Sn2MnTe4 [C2/m], (110) face, 11.7 Å thick by HSE06 hybrid DFT (remark: doubtful: it includes the strain energy of another functional's geometry) -> surface energy per unit area 0.26 J/m²
K2MnGeF6 [R-3], (10-10) surface, 5.2 Å film by MACE-MPA-0 (machine-learned potential) -> surface energy per unit area 0.29 J/m²
Co3Ag2Cu2 [I4mm], (100) surface, 5.3 Å film by HISS (remark: doubtful: it includes the strain energy of another functional's geometry) -> surface energy per unit area 0.99 J/m²
TaAl [I4_1/amd], (100) face, 9.8 Å thick by r²SCAN+SOC (remark: doubtful: it includes the strain energy of another functional's geometry) -> surface energy per unit area 2.34 J/m²